First-principles data

transition-state theory on ωB97M-V//r²SCAN+rVV10 predicts that the reaction O-H* + GeCl4 → O-GeCl3* + HCl on amorphous HfO2 with 6.7×10¹⁴ OH/cm² (1.19 nm² supercell, gas pressure 10 Pa) (remark: not checked against measurements; one patch of a glass that a learned potential made) has an Arrhenius-form activation energy for release of the gaseous product from the surface at 250 °C of 0.27 eV and a 250 °C desorption rate constant of the gaseous product, as log10(k/s⁻¹) of 11.9.